DFT results

A freestanding sheet of manganese iridium chloride MnIrCl6 (space group C2) (2 layers) was studied in r²SCAN+rVV10, where its largest spin moment on one atom equals 4.027 μB.
A (100) slab of copper indium iron selenide Cu2InFeSe4 (space group I-42m) (11.3 Å film) was studied in r²SCAN, where its mean distance to the nearest neighbour equals 2.401 Å, its distance between the film's outermost nuclei equals 11.07 Å and its shortest distance between two atoms equals 2.293 Å.
Neutral antisite Sc on the Cu sublattice (Sc_Cu) (site 3 of 3) in Ca-Sc-Cu compound CaSc2Cu9 (space group C2/m) (36-atom cell, from the pure elements) was studied in r²SCAN, where its defect formation energy equals 0.6 eV.
Within r²SCAN+SOC, ZrGa2Al (space group I-4m2) is found to have a volume of 17 Å³/atom.
A (11-20) film of KIrS2 (about 11 Å thick (on the ordered crystal's own axes), with Cs for the outermost K) was studied in optPBE-vdW, where its electron affinity equals 2.5 eV.
Within MACE-MPA-0+D3(BJ) (machine-learned potential), a (010) slab of titanium vanadium oxide TiVO4 (space group P21/m) (3.7 Å film) is found to have a surface energy of 0.5 J/m2.
Mg6Ag2Ga (space group P-3m1) was studied in r²SCAN, where its lattice constant a equals 4.781 Å and its lattice constant c equals 8.837 Å.
Within PBEsol, a (11-20) slab of Pd-Ni compound PdNi5 (space group P-6m2) (3.8 Å film) is found to have a surface energy of 2.3 J/m2.
Within HSE06, a neutral vacancy on the Cd sublattice (V_Cd) (site 2 of 5) in Zn2Cd5S6Se (space group R3m) (42-atom cell) (remark: doubtful: the moment doesn't fit the electron count, so bands are partly filled on this k-mesh) is found to have a calculated widest gap near the Fermi level of 1.723 eV, a calculated gap between filled and empty levels of 0.000 eV, a net spin moment of the cell of 1 μB and a largest spin moment on one atom of 0.181 μB.
Within HSE06, a neutral Ir vacancy in RuIr3O8 (space group R-3) (24-atom cell, from the pure elements) (remark: doubtful: it includes the strain energy of another functional's geometry) is found to have a defect formation energy of 4.4 eV.
A (11-20) slab of Ca-Mg-Y compound CaMg6Y2 (space group P6/mmm) (13.5 Å film) was studied in r²SCAN, where its surface energy equals 0.9 J/m2.
Within LDA, Zn substituting for Al in Ni5Al2Ge (space group C2/m) (1 in 8) (remark: doubtful: it includes the strain energy of another functional's geometry) is found to have a substitution energy of 0.6 eV.
Within HSE06, substitutional Co on the Zn site (Co_Zn) in zinc-blende ZnO (1 in 16) is found to have a calculated gap between filled and empty levels of 1.937 eV, a net spin moment of the cell of 3 μB and a largest spin moment on one atom of 2.659 μB.
A film, in (100) orientation, of Y-Zn-Sn compound YZnSn2 (about 9 Å thick, with Ge for the outermost Sn) was studied in PBEsol, where its mean distance to the nearest neighbour equals 2.732 Å, its height between the outermost atoms equals 6.263 Å and its distance from a replaced site to the nearest atom of the rest of the film equals 2.451 Å.
A (010) slab of rubidium potassium chloride RbK2Cl3 (space group Immm) (6.4 Å film) was studied in TPSS, where its calculated band gap equals 5.2 eV.
The (100) surface of Ta2NbGe2 (space group P4/mbm) (10.2 Å film) was studied in vdW-DF2, where its density of states within about 0.2 eV of the Fermi level equals 0.651 states/eV per atom.